First-principles data

Co2CuAl2 (space group I4mm, tetragonal) by r²SCAN → cell volume per atom 11.4 Å^3/atom
V2Co3Rh3 (space group R-3m, rhombohedral), 1 + 1 superlattice by GGA-PBEsol → enthalpy of formation -0.25 eV atom⁻¹
MoSe2F (space group R-3m, rhombohedral) by RPA@r2SCAN (remark: doubtful: the cell's symmetry or starting geometry may have kept it from a lower structure) → enthalpy of formation -0.46 eV atom⁻¹
NbMo5 (space group C2/m, monoclinic) by PET-OMat-S (machine-learned potential) → compression modulus 235 GPa
Sc6AsPS4 (space group Pmmm), 1 + 1 superlattice by r²SCAN → enthalpy of formation -1.99 eV atom⁻¹
Co3Ni3Pt2 (space group Pmmn, orthorhombic), 2 + 2 superlattice by HSE06 → total magnetic moment per atom 1.19 μ_B/atom
Ba2HFI2 (space group P-4m2), 1 + 1 superlattice by GLLB-SC (remark: doubtful) → harmonic average of the effective mass of holes over crystal directions 2.122 m_0
UAuSn (space group P63/mmc, hexagonal) by r²SCAN → cell volume per atom 22.1 Å^3/atom
HfTiCu3 (space group P21/m), 2 + 2 superlattice by r²SCAN → total magnetic moment per atom 0.06 μ_B/atom
BaSrGa6Al2 (space group P4mm), 1 + 1 superlattice by r²SCAN → enthalpy of formation -0.44 eV atom⁻¹
Pb3SnSeSTe2 (space group Cm, monoclinic), 1 + 1 superlattice by r²SCAN → median of the energy distribution of optical transitions 2.541 eV
LaZnAl2Ge (space group I4mm, tetragonal) by r²SCAN → a-axis length 4.256 Å, lattice parameter c 10.98 Å, volumetric mass density 5.525 g/cm3, avg. NN distance rNN 2.662 Å, average distance from Al to its 8 nearest neighbors 2.804 Å
fergusonite LuNbO4 (space group C2/c) by HSE06 → average distance from Nb to its 4 nearest neighbors 1.877 Å
HfWSi (space group Pnma, orthorhombic) by r2SCAN+rVV10 → cell volume per atom 16.3 Å^3/atom
MgHgCd2Se4 (space group I-4), 1 + 1 superlattice by PET-OMat-S+D3(BJ) (machine-learned potential) → enthalpy of formation -0.61 eV atom⁻¹
SrPtSn2Ge (space group I4mm, tetragonal) by LDA → N(E) within ~0.4 eV of EF 0.306 states/eV per atom